First-principles data

## CaSn2S3 (space group P-3m1, no. 164), using the CaSn2Se3 cell parameters
PET-MAD-S 1.6 (machine-learned potential) results
lowest Γ-point phonon frequency excluding acoustic modes (imaginary reported as negative): -71.83 cm^-1

## lead monotelluride (PbTe) (space group P63/mmc, no. 194), under biaxial strain of +2.4% in the (11-20) plane
HSE06 results
calculated energy gap: 0.45 eV
lab value: unstrained PbTe (phase not stated): band gap 0.32 eV (290 K, direct, at L point)

## Rb2ZrF4Cl2 (space group C2/m)
PBEsol results
enthalpy of formation: -2.95 eV/atom

## VMoN (space group P31m, no. 157)
LDA results
density of states within about 0.2 eV of the Fermi energy: 0.798 states/eV per atom

## PtAlSi (space group F-43m, no. 216)
r2SCAN results
density of states within about 0.2 eV of the Fermi energy: 0.304 states/eV per atom
Fermi velocity averaged over the Fermi surface: 9.891 10⁵ m/s

## NbCo2Pt (space group Fm-3m, no. 225)
optB88-vdW results
net magnetic moment μ: 0.14 Bohr magnetons per atom

## baria (BaO) (space group P42/mnm, no. 136)
PBEsol results
static dielectric constant: 9.0
lab value: BaO (Fm-3m): static permittivity 32.8

## TlSbF4 (space group C2, no. 5), under biaxial strain of +2% in the (001) plane
r2SCAN results
lowest Γ-point phonon frequency excluding acoustic modes (imaginary reported as negative): 42.49 cm^-1

## Co4ZrTaSi4 (space group Cmmm, no. 65), +1.6% biaxial strain in (001), no Poisson relaxation
r2SCAN+SOC results
density of states within about 0.2 eV of the Fermi energy: 0.427 states/eV per atom
E_strain: 10.47 meV/atom
mean biaxial stress (tension positive): 7.845 GPa

## K5AuO2Te (space group P4/mmm, no. 123)
HSE06 results
lowest Γ-point phonon frequency excluding acoustic modes (imaginary reported as negative): 60.41 cm^-1

## V6AlSn (space group Pm-3, no. 200)
PBEsol results
density of states within about 0.2 eV of the Fermi energy: 1.727 states/eV per atom

## TaW2C2 (space group Immm, no. 71)
SevenNet-l3i5 (machine-learned potential) results
atomic volume: 12.2 Å³/atom

## AuBO2 (space group C2/m, no. 12), using the AgBO2 cell parameters
HSE06 results
remark: without LO-TO splitting
highest-frequency Γ mode without LO–TO splitting: 1244 cm^-1

## Sn3ZrS7Te (space group P3m1, no. 156)
rVV10+SOC results
density of states within about 0.4 eV of the Fermi energy: 0.174 states/eV per atom

## PtSi2 (space group Fm-3m)
PBEsol results
density of states within about 0.4 eV of the Fermi energy: 0.314 states/eV per atom
highest zone-center phonon frequency of the computed cell: 410.2 cm^-1

## Ge2SiC (space group R3m, no. 160)
MACE-MPA-0 (machine-learned potential) results
atomic volume: 16.2 Å³/atom